RaRbAs (space group Pnma, No. 62) was studied in r²SCAN, where its incompressibility equals 19 GPa.

Within r²SCAN, CoFe₄Li₅As₅ (space group P4/n, No. 85) is found to have an incompressibility of 51 GPa.

Be6P3N (space group P-1) was studied in r²SCAN, where its incompressibility equals 107 GPa.

WTiN₂ (space group Imm2, No. 44) was studied in r²SCAN, where its incompressibility equals 350 GPa.